Computed values

Formula  Space group  System  Theory  Remark  Result
Au(100) slab, initially bare, with Cl surface coverage of 8.9 atoms per square nanometre  -  reaction 1/2 Cl2(g) → Cl(surface), 1.34 nm² cell  rev-vdW-DF2//r2SCAN+rVV10  r2SCAN+rVV10 missed its lab check; a rebuilt layer, which a real surface needn't reach  mean differential reaction energy over the range from zero to this coverage -0.96 eV; mean ΔE_rxn from 5.9 nm⁻² up to this coverage -0.41 eV
gas-phase protolysis SiH(N(CH3)2)(OCH3)2 + CH3OH → Si(N(CH3)2)(OCH3)3 + H2  -  -  transition-state theory with Eckart tunneling on PW6B95-D3(BJ)//ωB97X-D3(BJ)  the same calculation in ωB97M-V missed its lab check on rates  log10 of the high-pressure-limit rate constant (cm³ molecule⁻¹ s⁻¹) at 100 °C -30.1; log10 of the high-pressure-limit rate constant (cm³ molecule⁻¹ s⁻¹) at 200 °C -27.0; log10 of the high-pressure-limit rate constant (cm³ molecule⁻¹ s⁻¹) at 300 °C -25.0; log10 of the high-pressure-limit rate constant (cm³ molecule⁻¹ s⁻¹) at 400 °C -23.5
clean rutile SnO2(110) surface  -  etch step F2(g) → F (on 1 O) + F (on 1 Sn) (F2 breaking its F-F bond), 1.29 nm² cell  HSE06-D3(BJ)//r2SCAN+rVV10  sensitive to the slab's thickness  calculated band gap of the thin slab before the reaction step, including surface states 2.39 eV; position of the slab's highest filled level prior to reaction, with the vacuum level set to zero -8.66 eV; position of the slab's lowest empty level prior to reaction, with the vacuum level set to zero -6.28 eV; calculated thin-slab band gap including surface states with the products adsorbed 2.36 eV
NbB2  P6/mmm  Mn migration by the interstitial mechanism  DFT-r2SCAN  -  Bader charge on Mn at the saddle point -0.03 e; magnetic moment of Mn at the transition state 0 Bohr magnetons; defect relaxation volume in the saddle-point configuration 17.1 Å3; nearest manganese-niobium distance at the transition state 1.93 angstrom; nearest manganese-boron distance at the transition state 2.00 angstrom
fluorinated monoclinic HfO2(001) surface with 7.6 bridging F atoms per nm²  -  N atom (bonded to 2 H and C, and to Hf of the surface; donating an H bond to O) of intact adsorbed aniline, coverage 0.95 per nm²  HSE06 ΔSCF on r2SCAN+rVV10 geometries  not checked against measurements; one of several forms of this termination; the surface is metastable, as it has a lower form  N 1s BE shift (ref. N bonded to 2 H and C in PhNH2 gas) 0.70 eV
Al(100) slab, initially bare, with N surface coverage of 18.9 atoms per square nanometre  -  1.27 nm² cell  r2SCAN+rVV10  a rebuilt layer, which a real surface needn't reach; from a provisional projection  average ICOHP per intact Al–Al back bond before the surface is modified, for a lifted surface Al that goes on to bind 4 added N -1.78 eV; post-modification mean ICOHP of intact back-bonds to Al, for lifted surface Al bonded to 4 added N -0.64 eV
Nb2O5 (amorphous)  -  reaction Nb-O + CH3OH → Nb-OCH3 + H-O of one molecule with one Nb-O bond, mean over 3 typical bonds  rev-vdW-DF2 on r2SCAN+rVV10 geometries  barely checked against measurements; a learned potential made the glass; probably about 0.2 eV too low, to judge by coupled cluster on molecules; the search is unsure in glasses with a metal; at some sites the attacked bond doesn't fully break; the search may have missed a lower form; at some sites it includes a lasting rearrangement of the glass  transition-state energy relative to the gas-phase molecule and pristine glass 1.18 eV
diamond cubic Si  Fd-3m  In on Si's site next to Se on Si's site, charge 0, spin 1/2, about C3v symmetry, nucleus: Si with 4 Si at 2.36 Å, 3.71 Å from the atom with the most spin, mean of 6 alike  PBEsol on HSE06 geometries  probably depends on the cell's size  net spin within the atom's Voronoi cell 0.013 electrons
m-HfO2(-111) fluorinated to 18.3 F per nm²  -  reaction Hf(Me2amd)* + F* + H(Me2amd)(g) → Hf(Me2amd)2* + HF(g) (Me2amd = N,N'-dimethylacetamidinate) at a top Hf atom (originally bonded to 6 F; already out on the surface, 6.3 Å from its lattice site), in a rebuilt form of the surface, 1.31 nm² cell  rev-vdW-DF2//r2SCAN+rVV10  not checked against measurements; includes a rearrangement of the surface; the surface has many rebuilt forms, and lower ones may exist; the surface is metastable, as it has a lower form  reaction energy of ligand uptake -0.63 eV
beta-Ga2O3  -  complex of a Si-on-Ga substitution and a Ti-on-Ga substitution, charge +1, at a 4-fold site of Ga and a 6-fold site of Ga, Cs symmetry, local vibrational mode: the 2nd highest of 4, mainly a stretch of O-Si  HSE06 at r2SCAN's lattice  its lab check passed, but had no case like this  vibrational frequency in the harmonic approximation 901 cm⁻¹
N on O's site near the interface of SiO2 on the polar faces of Al0.25Ga0.75N  -  2.5 Å into the amorphous SiO2 from interface 2, the N face, (000-1), of Al0.25Ga0.75N against SiO2, at a site bonded to 2 Si  DFT-r2SCAN  one site in one model; the same calculation in HSE06 missed its lab check  energy of the +1/0 transition level relative to the valence-band edge of Al0.25Ga0.75N 0.60 eV; energy of the 0/-1 transition level relative to the valence-band edge of Al0.25Ga0.75N 1.82 eV
SiHCl3* dissociation to SiCl3* and H* on the Co/Si-terminated CoSi(100) surface at a preadsorbed CO coverage of 3.4 nm⁻²  -  1.17 nm² cell  rev-vdW-DF2  this method missed its lab check on clean surfaces' barriers; an earlier saddle may be higher  ETS − E(gas-phase reactant) -0.97 eV
amorphous indium-zinc oxide (5:1 In:Zn)  -  O atom (neighbours In at 2.12 Å (which has 5 O), In at 2.13 Å (5 O), Zn at 2.21 Å (5 O), In at 2.36 Å (6 O); 2.03 Å from the defect) at an O vacancy holding one H (charge +1; as H on metal; the missing O was bonded to 4 In; nearest metals In at 2.0 Å, In at 2.3 Å, In at 2.5 Å, In at 2.9 Å and Zn at 3.4 Å)  LAK ΔSCF on r2SCAN geometries  not checked against measurements; a learned potential made the glass; without the cell's charged background, about 0.2 eV higher per unit of positive charge  ΔEB(O 1s) with respect to the pristine-film O average -0.14 eV
Si0.5Ge0.5(100) decorated with OH on each dimer's Si atom and H on its Ge atom, zigzag along the row  -  band of the antisymmetric C-H stretch of CH3 bonded to N (the lower in wavenumber of 2 such; 8 modes per cell) at the reacting site after the step O-H* + Hf(NMe2)4 → O-Hf(NMe2)3* + HNMe2, 1.2 nm² cell  r2SCAN+rVV10  one random arrangement of the alloy; the product may have lower forms  average length of the stretching bonds 1.101 angstrom; interatomic force constant along the bond axis, from the Cartesian Hessian 27.5 eV/Å²
h-BN  P63/mmc  O on N's site next to a vacancy of B, at the measured lattice, charge 0, spin 1, about C2v symmetry, nucleus: B with 3 N at 1.40 to 1.46 Å, 1.4 Å from the atom with the most spin, mean of 2 alike  DD-PBE0 on HSE06 geometries  -  ¹¹B Fermi contact term A_iso -6.43 MHz; ¹¹B anisotropic hyperfine constant b (A∥ = a + 2b) 3.61 MHz; e²qQ/h for ¹¹B 3.51 MHz; net spin within the atom's Voronoi cell 0.003 electrons
solution-phase reaction H2O2 + Sn(OH)3(NHSnF3) → SnF3(OOH) + Sn(OH)3(NH2) (solvent: water)  -  undissociated molecules at 1 mol/L in pure water, no explicit solvent  PBE0-D3(BJ)/SMD//B3LYP-D4  checked against only a few measurements  Gibbs free energy change for the reaction at 25 °C 25.8 kJ/mol
Q³ α-cristobalite SiO2(101) surface (4.9 SiOH nm⁻²)  -  band of the symmetric C-H stretch of CH2 bonded to two C (one mode per cell) at the reacting site before the step O-Ru(EtCp)* + N2H4 → O-Ru(NHNH2)* + EtCpH (earlier: Ru(EtCp)(dmpd) binds at O-H and loses dmpd as Hdmpd; dmpd = 2,4-dimethylpentadienyl), 1.6 nm² cell  r2SCAN+rVV10  -  average length of the stretching bonds 1.099 angstrom; interatomic force constant along the bond axis, from the Cartesian Hessian 28.2 eV/Å²
single In-for-Ti substitution 3.8 Å under the mixed Si–Ti termination of Ti5Si3(0001)  -  -  BEEF-vdW on rescaled rev-vdW-DF2 geometries  the same calculation in rev-vdW-DF2 missed its lab check on pure metals  E_subst for In replacing Ti, with μ(In) = E(InH3, gas) − (3/2)E(H2, gas) and μ(Ti) = E(solid Ti) per atom 0.71 eV
pristine TiN(100)  -  one impact of a neutral 35 eV Ar atom, incident along the normal, aimed at a point 0.1 Å from the highest atom, which is N, on a line that passes 0.10 Å from N at the top and 0.10 Å from Ti 2.2 Å below the top, slab at 0 K  r2SCAN molecular dynamics  not checked against measurements; one trajectory, not a mean  exit energy of the reflected Ar 7.25 eV; ratio of outgoing to incoming kinetic energy for scattered argon 20.7 %; off-normal exit angle of the reflected Ar projectile 12 deg; scattering angle of reflected Ar relative to the incident direction 168 deg
the gas-phase dissociation VPhCl3⁻ → VPhCl2⁻ + Cl  -  -  ωB97M-V//ωB97X-D3(BJ)  not checked against measurements; far from the other functionals  reaction energy for dissociation at 0 K 4.31 eV
the reaction Si3H8* → SiH3SiH2* + SiH3* on Ru/Si-terminated CsCl-type RuSi(110) precovered with 3.1 PF3 per nm²  -  0.97 nm² cell  r2SCAN+rVV10//rev-vdW-DF2  the same calculation in rev-vdW-DF2 missed its lab check on clean surfaces' barriers; the saddle has no imaginary mode on a rigid slab; the barrier may be too low, as DFT didn't follow the whole path  ETS − E(gas-phase reactant) -1.52 eV; change in transition-state energy from the clean surface, with both energies relative to the gas 1.36 eV
Si4O5N2 on Si(001)  -  Si dangling bond (backed by three Si, a centre of the Pb family) with added OH (charge 0; 0.7 Å into the Si from the interface; nearest its centre are O at 0.5 Å, H at 1.0 Å and Si at 1.3 Å) in a stack  PBEsol on HSE06 geometries  atoms' shifts narrowly missed their lab check; one small model of the interface  change in initial-state O 1s binding energy caused by the defect at one atom 3.1 Å from its centre 0.08 eV; change in initial-state Si 2p binding energy caused by the defect at one atom 3.2 Å from its centre -0.02 eV; defect-induced initial-state Si 2p binding-energy shift for one atom 3.3 Å from the defect center (lower-valued of 2 site types at that distance) -0.02 eV; defect-induced ΔEB(Si 2p) (initial state, one atom 3.3 Å from the defect center, higher of 2 distinct values there) 0.14 eV; change in initial-state N 1s binding energy caused by the defect at one atom 3.3 Å from its centre 0.07 eV; change in initial-state Si 2p binding energy caused by the defect at one atom 3.4 Å from its centre 0.01 eV
AlSc  No. 221  vacancy-mediated migration of Ti, on Al's site, paired with a vacancy of Al  PBEsol on r2SCAN geometries  the same calculation in r2SCAN missed its lab check; the whole cell distorts, so it may depend on the cell's size; an upper bound  Ea for diffusion at constant cv 2.83 eV
amorphous In-Ga-Zn-O (In:Ga:Zn = 1:2:1)  -  Zn atom (bonded to 4 O; 3.82 Å from the defect) at interstitial H (charge +1; as a hydroxyl; nearest metals Ga at 2.5 Å, In at 2.7 Å, In at 3.0 Å, Zn at 3.0 Å and Ga at 3.1 Å)  DFT-r2SCAN  such values missed their lab check; a learned potential made the glass  ⁶⁷Zn C_Q -22.4 MHz; asymmetry ηQ of the quadrupole coupling tensor 0.73